Calculated properties

With DFT (r2SCAN), we obtain for polar orthorhombic ZrO$_{2}$ (space group Pca2_1) with 12.5% of the cations replaced by Sc and 12.5% by Ta (no applied stress, one quasirandom Zr$_{24}$Sc$_{4}$Ta$_{4}$O$_{64}$ supercell, single-domain homogeneous reversal, Pbcm-mediated, O crossing from one side of the cation planes to the other) (remark: not checked against measurements) a switching barrier E$_{b}$ of 138.5 meV per formula unit, a total energy change on polarization reversal with the dopant configuration frozen of 0.8 meV per formula unit and a ferroelectric polarization P$_{s}$ along c, half of the total reversal 2P_s of 68.9 μC cm⁻².
Calculations on HfO$_{2}$:(Ta,N) in the polar Pca2₁ phase, 3.12% cation-site Ta and 1.56% anion-site N (zero pressure, single Hf$_{31}$TaO$_{63}$N SQS realization, lowest switching path found with all atoms free to move independently, 32 f.u.) with HSE06 on r²SCAN+rVV10 geometries (remark: not checked against measurements) yield a switching barrier E$_{b}$ of 69.8 meV per formula unit.